DFT results

Q: What does hybrid DFT (HSE06) give for a single Cl atom adsorbed on a free-standing 2H-MoS2 monolayer at +4% biaxial strain (remark: not checked against measurements)?
A: The formation enthalpy of the neutral defect with respect to Cl2(g) is 0.74 eV.

Q: What does rev-vdW-DF2 give for NO on S's site in free-standing monolayer 1T-HfS2 (remark: not checked against measurements)?
A: The formation energy when neutral (from N2 gas, O2 gas and α-S) is -0.99 eV.

Task: estimate the rev-vdW-DF2 result for (CH)_Se defect in isolated 1L 1T-SnSe2 (remark: a lower bound, as the guest's own compounds aren't counted; not checked against measurements).
Answer: formation energy of the neutral defect under Sn-rich conditions, with C from graphite and H from H2 gas 2.57 eV and formation energy of the neutral defect under Se-rich conditions, with C from graphite and H from H2 gas 2.98 eV

Q: What does hybrid DFT (HSE06) give for Mg_Se defect in a free-standing 2H-WSe2 monolayer (remark: not checked against measurements)?
A: The neutral-state defect formation energy relative to hcp Mg and solid Se is 3.20 eV.

Q: What does rev-vdW-DF2 give for Ga_Mo defect in a free-standing 2H-MoTe2 monolayer (remark: not checked against measurements)?
A: The formation energy when neutral (from solid Ga and bcc Mo) is 2.93 eV.

Q: What does r2SCAN+rVV10 give for an Al atom at an interstitial site inside a suspended 2H-MoSe2 monolayer (remark: the same atoms are lower as another defect; not checked against measurements)?
A: The formation energy of the neutral defect relative to bulk fcc Al is 3.76 eV.

Task: estimate the hybrid DFT (HSE06) result for Al on Sn's site in free-standing monolayer SnS (puckered) (remark: a lower bound, as the guest's own compounds aren't counted; not checked against measurements).
Answer: defect formation energy in the neutral charge state, Sn-rich limit, bulk fcc Al as the Al reservoir -0.48 eV and defect formation energy in the neutral charge state, S-rich limit, bulk fcc Al as the Al reservoir -1.30 eV

Q: What does r2SCAN+rVV10 give for an Nb atom at an interstitial site inside a suspended 2H-WS2 monolayer (remark: the same atoms are lower as another defect; not checked against measurements)?
A: The formation energy of the neutral defect relative to bulk bcc Nb is 5.15 eV.

Q: What does r2SCAN+rVV10 give for Co on Zr's site in free-standing monolayer 1T-ZrS2 (remark: not checked against measurements)?
A: The formation energy when neutral (from hcp Co and hcp Zr) is 5.91 eV.

Task: estimate the rev-vdW-DF2 result for an adatom of K on free-standing monolayer PdSe2 (pentagonal) (remark: not checked against measurements).
Answer: formation energy of the neutral defect relative to bulk bcc K -1.07 eV

Q: What does r2SCAN+rVV10 give for a lone Ni adatom on free-standing Cairo-pentagonal monolayer PdS2 (remark: depends on the cell's size; not checked against measurements)?
A: The formation energy of the neutral defect relative to bulk fcc Ni is 1.19 eV.

Q: What does r2SCAN+rVV10 give for freestanding 1T-ZrSe2 monolayer with one Pt adatom (remark: not checked against measurements)?
A: The formation energy of the neutral defect relative to bulk fcc Pt is 1.07 eV.